Computed values

hydroxylated α-cristobalite SiO2(101) (4.9 OH/nm², single silanols), etch step (*O)3SiH + HF(g) + H2O(g) → (*O)2SiHF + *OH + H2O(g) (HF breaking the Si-O back bond, with H2O as the proton's relay), 1.63 nm² cell | HSE06-D3(BJ)//r2SCAN+rVV10 with a ωB97M-V cluster correction (remark: not checked against measurements) | co-adsorption energy of the two reactant molecules (negative if bound): -1.24 eV | overall reaction energy (isolated reactants to isolated products): 0.05 eV | relative energy of the adsorbed product state (separated reactants = 0): -0.43 eV